compound & case & theory & remark & result \\
\hline
gas-phase reaction between In(CH$_3$)$_3$ and atomic F yielding In(CH$_2$)(CH$_3$)$_2$ and HF by abstraction & - & PW6B95-D3(BJ)//ωB97X-D3(BJ) & the same calculation in ωB97M-V missed its lab check on activation energies; the saddle lies below the separated products & activation enthalpy at 298 K (from separated reactants, doublet path) -161.9 kJ/mol \\
gas-phase abstraction Rh(MeCp)(chd) + F → Rh(cyclo[C(CH2)CHCHCHCH])(chd) + HF & chd: 1,3-cyclohexadiene & ωB97M-V//ωB97X-D3(BJ) & this method missed its lab check on activation energies & activation enthalpy at 298 K (from separated reactants, doublet path) -151.0 kJ/mol \\
gas-phase ligand exchange between WCl$_6$ and GeH$_4$ to form WHCl$_5$ and GeH$_3$Cl & - & ωB97M-V//ωB97X-D3(BJ) & not checked against measurements; part of the path wasn't followed, so the barrier may be higher & activation enthalpy at 298 K (from separated reactants, singlet path) 90.5 kJ/mol \\
gas-phase formation of Nb(CH$_3$S)F$_4$ and HF from NbF$_5$ and CH$_3$SH by protonolysis & - & PW6B95-D3(BJ)//ωB97X-D3(BJ) & the same calculation in ωB97M-V missed its lab check on activation energies; the saddle lies below the separated products & activation enthalpy at 298 K (from separated reactants, singlet path) 31.7 kJ/mol \\
gas-phase formation of Mo(SiCl$_3$)Br$_3$ and HBr from MoBr$_4$ and SiHCl$_3$ by silylation & - & r2SCAN-D4//ωB97X-D3(BJ) (ωB97X-V for some structures) & not checked against measurements & activation enthalpy at 298 K (from separated reactants, triplet path) 126.9 kJ/mol \\
exchange reaction VCl4(g) + SiH(CH3)3(g) → VHCl3(g) + SiCl(CH3)3(g) & - & r2SCAN-D4//ωB97X-D3(BJ) & not checked against measurements & activation enthalpy at 298 K (from separated reactants, doublet path) 74.1 kJ/mol \\
the gas-phase protolysis MoCl2I2 + HI → MoClI3 + HCl & - & CCSD(T)//ωB97X-D3(BJ) & the same calculation in ωB97M-V missed its lab check on activation energies; part of the path wasn't followed, so the barrier may be higher; its basis overbinds saddles with such heavy atoms, so the barrier is probably too low & activation enthalpy at 298 K (from separated reactants, triplet path) 32.2 kJ/mol \\
gas-phase formation of Ti(OH)$_3$Cl and HCl from Ti(OH)$_2$Cl$_2$ and H$_2$O by protonolysis & - & PW6B95-D3(BJ)//ωB97X-D3(BJ) & the same calculation in ωB97M-V missed its lab check on activation energies & activation enthalpy at 298 K (from separated reactants, singlet path) 28.8 kJ/mol \\
gas-phase formation of Pt(CH$_3$O)$_2$(CO)$_2$ and CH$_4$ from Pt(CH$_3$O)(CH$_3$)(CO)$_2$ and CH$_3$OH by protonolysis & - & PW6B95-D3(BJ)//ωB97X-D3(BJ) & the same calculation in ωB97M-V missed its lab check on activation energies & activation enthalpy at 298 K (from separated reactants, singlet path) 192.2 kJ/mol \\
gas-phase abstraction by NH$_2$ from the nickel complex Ni(tmeda)Cl$_2$, yielding Ni(CH$_3$N(CH$_3$)CH$_2$CHN(CH$_3$)CH$_3$)Cl$_2$ and NH$_3$ & tmeda: tetramethylethylenediamine & ωB97M-V//ωB97X-D3(BJ) & this method missed its lab check on activation energies; spin-contaminated & activation enthalpy at 298 K (from separated reactants, doublet path) 104.8 kJ/mol \\
gas-phase addition of N$_2$H$_4$ onto Mo((CH$_3$)$_3$CN)2(N(CH$_3$)$_2$)2, yielding the adduct Mo((CH$_3$)$_3$CNH)((CH$_3$)$_3$CN)(N(CH$_3$)$_2$)2(NH$_2$NH) & - & r2SCAN-D4//ωB97X-D3(BJ) & not checked against measurements & activation enthalpy at 298 K (from separated reactants, singlet path) 77.9 kJ/mol \\
gas-phase silylation W((CH3)3CN)2(N(CH3)2)2 + Si2H6 → W((CH3)3CN)2(N(CH3)2)(SiH3) + SiH3N(CH3)2 & - & ωB97M-V//ωB97X-D3(BJ) & not checked against measurements & activation enthalpy at 298 K (from separated reactants, singlet path) 73.5 kJ/mol \\